LaTaFeSn2 [Cmmm] (superlattice with a 2 + 2 repeat) was studied in SevenNet-l3i5 (machine-learned potential), where its average volume per atom equals 22.8 Å^3/atom.

Within PBEsol, CuIn2AsS2 [I-4m2] is found to have an average volume per atom of 23.1 Å^3/atom.